Calculated properties

When a boron-on-nitrogen antisite in h-boron nitride in #194 (at the measured lattice, charge -1, spin 1/2, about C3v symmetry, nucleus: B with 3 B at 1.57 Å, part of the defect and with the most spin) is calculated with r2SCAN on HSE06 geometries (remark: in a test radical the isotropic part was over 25% off the all-electron value), the isotropic ¹¹B hyperfine coupling a is 42.2 MHz and the axial ¹¹B hyperfine coupling b (A∥ = a + 2b) is 25.3 MHz.